DFT results

Within optB88-vdW//rev-vdW-DF2, the reaction AlH(CH3)F* → AlHF* + CH3* on Al-terminated γ-TiAl(110) (remark: this method puts whole depositions too far uphill) is found to have a reaction energy with each species adsorbed separately of 0.44 eV.
Within optB88-vdW//rev-vdW-DF2, the carbon-depositing step CCO* → CO* + C* on the (111) face of iridium (remark: not checked against measurements) is found to have a reaction energy with each species adsorbed separately of -0.74 eV.
the elementary step SiH2Cl2* + * → SiHCl2* + H* on Rh(211) was studied in optB88-vdW//rev-vdW-DF2 (remark: not checked against measurements), where its reaction energy with each species adsorbed separately equals -1.58 eV.
The reaction RuO4 → RuO3* + O* at a full inhibitor layer of hexanethiol (bound by HexSH → C6H13S* + ½ H2; 5.7 per nm²), less one molecule per cell, on clean (0001) surface of ruthenium (cell footprint 1.57 nm²) was studied in r2SCAN+rVV10 (remark: not checked against measurements), where its reaction energy from the separated reactants to the adsorbed products equals -4.53 eV.
The reaction SiH2(g) → SiH2* (addition to dangling bonds; the Si atom bridges the two sites) at the two atoms of one dimer (bare Ge and bare Ge) on otherwise H-saturated Si(001)(2×1) (cell cross-section 2.36 nm² parallel to the surface) was studied in RPBE//r2SCAN+rVV10 (remark: not checked against measurements; a structure isn't fully relaxed; other bonds change too; the product isn't quite the equation's), where its E(product) − E(separated reactants) equals -1.84 eV.
Within optB88-vdW//rev-vdW-DF2, the reaction CNH* → NH* + C* on Si-terminated C54-TiSi2(111) (remark: not checked against measurements; the surface itself rearranges) is found to have a reaction energy with each species adsorbed separately of -1.11 eV.
The reaction N-H* + HfCl4 → N-HfCl3* + HCl (first ligand exchange) on β-Si3N4(0001) surface with 6.0 NH2/nm² and 6.0 NH/nm² (cell cross-section 1.50 nm² parallel to the surface) was studied in r2SCAN+rVV10 (remark: not checked against measurements), where its reaction energy ΔE, separated reactants → separated products equals -0.21 eV, its reaction energy from separated reactants to separated products, best site found equals -0.71 eV, its energy of the adsorbed products relative to the separated reactants, before desorption equals -0.66 eV and its E_des of the gaseous product equals 0.45 eV.
*CH3OH → *CH3 + *OH on the Si-terminated (110) facet of Mo3Si was studied in RPBE//rev-vdW-DF2 (remark: not checked against measurements), where its reaction energy with each species adsorbed separately equals -1.19 eV.
Within HSE06-D3(BJ)//r2SCAN+rVV10 with a ωB97M-V cluster correction, the etch step (*Ge)SiF3 + HF(g) → *GeH + SiF4(g) (HF breaking the last Si-Ge back bond; once the site has reacted with 2 F2; Ge in place of two of the site's Si neighbours) on mono-F-terminated Si(100)-(2×1) (one F bonded to each dimer atom) (simulation cell with a 1.18 nm² cross-section parallel to the surface) (remark: not checked against measurements; other bonds change too) is found to have an overall reaction energy, separated reactants to separated products of -1.21 eV, a ΔE from separated reactants to adsorbed products, prior to desorption of -1.60 eV and a desorption energy (E_des) of the gas-phase product of 0.39 eV.
Within r2SCAN+rVV10//rev-vdW-DF2, the dissociation step *Al(CH2CHCH2)(CH3) → *Al(CH3) + *CH2CHCH2 on the (110) facet of IrAl terminated by both Al and Ir (remark: this method puts whole depositions too far uphill) is found to have a reaction energy with each species adsorbed separately of -0.56 eV.
Within rev-vdW-DF2, SiI3OCH(CH2N(CH3)2)(CH3)* → SiI2OCH(CH2N(CH3)2)(CH3)* + I* on the Ni/Si-terminated NiSi(111) surface (remark: not checked against measurements) is found to have a reaction energy with each species adsorbed separately of -1.52 eV.
Within ωB97M-V//r2SCAN+rVV10, the reaction ZrCl4 → ZrCl3* + Cl* on amorphous HfO2 with 6.7 OH/nm² (cell footprint 1.19 nm²) (remark: not checked against measurements; one patch of a glass that a learned potential made) is found to have a reaction energy from the separated reactants to the adsorbed products of -2.41 eV.
the reaction Hf(N(CH3)2)2(NH2)* → Hf(HN(CH3)2)(N(CH3)2)(NH)* on Hf/N-terminated HfN(100) was studied in optB88-vdW//rev-vdW-DF2 (remark: this method puts whole depositions too far uphill; the program warned about an electronic state), where its reaction energy with each species adsorbed separately equals 0.45 eV.
The reaction Si-O + NH3 → Si-NH2 + H-O of one molecule with one Si-O bond in organosilicate glass (SiCOH) with two methyl groups to three Si (modelled as Si27C18O45H54) (mean over 3 typical bonds) was studied in r2SCAN on r2SCAN+rVV10 geometries (remark: the same calculation in r2SCAN+rVV10 missed its lab check on reaction energies; the glass is a bond-switching model), where its Δ_rE relative to the infinitely separated molecule and glass, negative if exoergic equals 0.86 eV.
The reaction Si-N + NH3 → Si-NH2 + H-N of one molecule with one Si-N bond in hydrogenated amorphous silicon carbonitride (SiCN:H) with 39% H (modelled as Si36N22C28H54) (at one 1.77 Å bond picked for a low transition state, with the attacked Si bonded to 3 N and 1 C, and the leaving N to 3 Si at angles of 118° and 122° to the bond) was studied in PBE0-D3(BJ) on r2SCAN+rVV10 geometries (remark: the same calculation in r2SCAN+rVV10 missed its lab check on reaction energies; the glass is a bond-switching model), where its Δ_rE relative to the infinitely separated molecule and glass, negative if exoergic equals -0.53 eV.
The reaction Si-Si + H2O → Si-OH + H-Si of one molecule with one Si-Si bond in amorphous SiC:H with a hydrogen content of 42 at.% (simulation cell Si40C44H60) (minimum encountered when sampling such bonds) was studied in r2SCAN+rVV10 (remark: this method missed its lab check on reaction energies; the glass is a bond-switching model), where its Δ_rE relative to the infinitely separated molecule and glass, negative if exoergic equals -1.60 eV.
the elementary step CH3CC* + * → CH2CC* + H* on Mo(321) was studied in optB88-vdW//rev-vdW-DF2 (remark: not checked against measurements), where its reaction energy with each species adsorbed separately equals -0.23 eV.
The reaction O-H* + Ru(tmm)(CO)3 → O-Ru(CO)3(tmm·H)* (Ru(tmm)(CO)3 = tricarbonyl(trimethylenemethane)ruthenium) at a full inhibitor layer of butanethiol (bound by BuSH + OH* → C4H9S* + H2O; 3.0 per nm²), less one molecule per cell, on hydroxylated m-ZrO2(-111) slab carrying 4.5 bridging OH per nm² (cell footprint 1.33 nm²) was studied in rev-vdW-DF2//r2SCAN+rVV10 (remark: not checked against measurements; other bonds change too), where its reaction energy from the separated reactants to the adsorbed products equals -0.04 eV.
Within RPBE//rev-vdW-DF2, CH3CH2CH2C(ads) → CH3CH2CHC(ads) + H(ads) on RhAl(110) with mixed Al/Rh termination (remark: not checked against measurements) is found to have a reaction energy with each species adsorbed separately of 0.00 eV.
Within optB88-vdW//r2SCAN+rVV10, the reaction O-H* + HfCl4 → O-HfCl3* + HCl on amorphous Ta2O5 with 4.7 OH/nm² (cell footprint 1.27 nm²) (remark: not checked against measurements; one patch of a glass that a learned potential made; the slab has a lower form) is found to have a reaction energy from the separated reactants to the adsorbed products of -1.76 eV.
The reaction Si-N + HF → Si-F + H-N of one molecule with one Si-N bond in amorphous Si2N2O (at one 1.63 Å bond picked for a low transition state, with the attacked Si bonded to 3 N and 1 O, and the leaving N to 2 Si at an angle of 126° to the bond) was studied in PBE0-D3(BJ) on r2SCAN+rVV10 geometries (remark: the same calculation in r2SCAN+rVV10 missed its lab check on reaction energies; a learned potential made the glass; the molecule splits at another bond first; the attacked bond doesn't fully break), where its Δ_rE relative to the infinitely separated molecule and glass, negative if exoergic equals -0.78 eV.
Within rev-vdW-DF2, *Al(C2H5)3 + *ScBr3 → *Al(C2H5)3Br + *ScBr2 on the mixed Al/Sc-terminated Al3Sc(111) surface (remark: this method puts whole depositions too far uphill) is found to have a reaction energy with each species adsorbed separately of 1.12 eV.
the reaction Ti(N(CH3)2)3(Cp)* → Ti(cyclo[CCHCHCHCH])(N(CH3)2)3* + H* on Si-terminated TiSi(210) (axes b < c < a) was studied in optB88-vdW//rev-vdW-DF2 (remark: this method puts whole depositions too far uphill), where its reaction energy with each species adsorbed separately equals -0.99 eV.
*Ta(CH3)Cl2 → *TaCl2 + *CH3 on the Si-terminated (10-12) facet of TaSi2 was studied in optB88-vdW//rev-vdW-DF2 (remark: this method puts whole depositions too far uphill; the surface itself rearranges), where its reaction energy with each species adsorbed separately equals -0.31 eV.